compound  symmetry  system  functional  remark  result  experimental value
ordered Ge0.5Si0.5O2  No. 14  neutral vacancy on the oxygen sublattice (VO) (next to 1 Ge and 2 Si), supercell size: 36 atoms, reference: pure elements  r²SCAN  doubtful: it includes the strain energy of another functional's geometry  E_form 5.58 eV  -
GaSe  -  neutral vacancy on the gallium sublattice (VGa) in a sheet, with +2% equibiaxial in-plane strain applied to a 36-atom cell  HSE06  doubtful  total spin magnetic moment of the cell 1 Bohr magnetons  -
NaCl-type AgCl  -  substitutional copper impurity at the silver site (CuAg), 1 out of 16  mBJ  -  theoretical largest gap near EF 1.477 eV; theoretical HOMO-LUMO gap 1.477 eV  undoped AgCl (rock-salt, Fm-3m): band gap = 3.2 eV (300 K, indirect)
ordered Ge0.125Si0.875  No. 160  neutral vacancy on the silicon sublattice (VSi) (site 4 of 7), 32-atom supercell  LDA  -  mean radial displacement of the defect's first coordination shell (positive outward) -0.139 Å; largest host-atom relaxation distance 0.394 Å  -